With SevenNet-0 (machine-learned potential), we obtain for Eu2Ag2Al in Immm a shear modulus (VRH average) of 13.19 GPa, an aggregate Young's modulus Y (VRH) of 35.98 GPa, a Poisson's ratio νH in the Hill approximation of 0.364, a polycrystalline P-wave velocity of 2.977 km/s, a polycrystalline transverse sound velocity of 1.378 km/s and a Debye temperature from elastic constants of 155.7 K.
With PET-OMat-S (machine-learned potential), we obtain for Pb2AlLaMg in P3m1, No. 156 a shear modulus (VRH average) of 17.25 GPa, an aggregate Young's modulus Y (VRH) of 45.70 GPa, a second-order elastic constant C11 of 71.30 GPa, a second-order elastic constant C12 of 25.55 GPa, a second-order elastic constant C13 of 32.69 GPa and a second-order elastic constant C33 of 67.27 GPa.
With PET-MAD-S 1.6 (machine-learned potential), we obtain for In2Ir2B in Immm, No. 71 a shear modulus (VRH average) of 80.24 GPa, an aggregate Young's modulus Y (VRH) of 207.1 GPa, a Poisson's ratio νH in the Hill approximation of 0.291, a polycrystalline P-wave velocity of 4.551 km/s, a polycrystalline transverse sound velocity of 2.472 km/s and a Debye temperature from elastic constants of 327.2 K.
With PET-OMat-S (machine-learned potential), we obtain for Rh2Ru4WTa in P4/mmm, No. 123 a shear modulus (VRH average) of 138.1 GPa, an aggregate Young's modulus Y (VRH) of 354.3 GPa, a second-order elastic constant C11 of 482.0 GPa, a second-order elastic constant C12 of 116.5 GPa, a second-order elastic constant C13 of 219.0 GPa and a second-order elastic constant C33 of 375.8 GPa.
Calculations on Al2Ga2In3P7 in R3m, No. 160 with PET-OMat-S+D3(BJ) (machine-learned potential) yield a shear modulus (VRH average) of 37.78 GPa, an aggregate Young's modulus Y (VRH) of 96.96 GPa, a second-order elastic constant C11 of 130.2 GPa, a second-order elastic constant C12 of 48.29 GPa, a second-order elastic constant C13 of 41.36 GPa and a second-order elastic constant C33 of 148.9 GPa.
Calculations on potassium bismuth tungstate in I-4, No. 82 with PBEsol yield a shear modulus (VRH average) of 25.65 GPa, an aggregate Young's modulus Y (VRH) of 69.10 GPa, a second-order elastic constant C11 of 113.2 GPa, a second-order elastic constant C12 of 77.60 GPa and a second-order elastic constant C13 of 50.39 GPa.
Calculations on AlAcK2Se4 in P2/m, No. 10 with MACE-MPA-0 (machine-learned potential) yield a shear modulus (VRH average) of 17.06 GPa, an aggregate Young's modulus Y (VRH) of 43.85 GPa, a Poisson's ratio νH in the Hill approximation of 0.285, a polycrystalline P-wave velocity of 3.567 km/s, a polycrystalline transverse sound velocity of 1.955 km/s and a Debye temperature from elastic constants of 208.5 K.
Calculations on InAu3Zr4 in P4/mmm, No. 123 with SevenNet-0 (machine-learned potential) yield a shear modulus (VRH average) of 12.39 GPa, an aggregate Young's modulus Y (VRH) of 35.89 GPa, a second-order elastic constant C11 of 128.7 GPa, a second-order elastic constant C12 of 95.11 GPa, a second-order elastic constant C13 of 115.5 GPa and a second-order elastic constant C33 of 174.0 GPa.
Calculations on CdBe2S2Se in Cmc21, No. 36 with PET-OMat-S (machine-learned potential) yield a shear modulus (VRH average) of 36.81 GPa, an aggregate Young's modulus Y (VRH) of 94.36 GPa, a Poisson's ratio νH in the Hill approximation of 0.282, a polycrystalline P-wave velocity of 5.443 km/s, a polycrystalline transverse sound velocity of 3.000 km/s and a Debye temperature from elastic constants of 376.3 K.
Calculations on K3AuI2 in I4/mmm with PET-MAD-S 1.6 (machine-learned potential) yield a shear modulus (VRH average) of 6.68 GPa, an aggregate Young's modulus Y (VRH) of 16.91 GPa, a second-order elastic constant C11 of 20.81 GPa, a second-order elastic constant C12 of 12.68 GPa, a second-order elastic constant C13 of 2.61 GPa and a second-order elastic constant C33 of 30.87 GPa.
Calculations on Nb4VGe in Amm2 with PET-MAD-S 1.6 (machine-learned potential) (remark: doubtful: the cell is unstable against strain in DFT) yield a shear modulus (VRH average) of 28.52 GPa, an aggregate Young's modulus Y (VRH) of 80.49 GPa, a Poisson's ratio νH in the Hill approximation of 0.411, a polycrystalline P-wave velocity of 4.810 km/s, a polycrystalline transverse sound velocity of 1.867 km/s and a Debye temperature from elastic constants of 246.3 K.
With rigid-ion Morse (force field), we obtain for NiSr2BaSi2O8 in P-3m1, No. 164 a shear modulus (VRH average) of 49.53 GPa, an aggregate Young's modulus Y (VRH) of 126.1 GPa, a second-order elastic constant C11 of 161.0 GPa, a second-order elastic constant C12 of 67.72 GPa, a second-order elastic constant C13 of 37.39 GPa and a second-order elastic constant C33 of 228.6 GPa.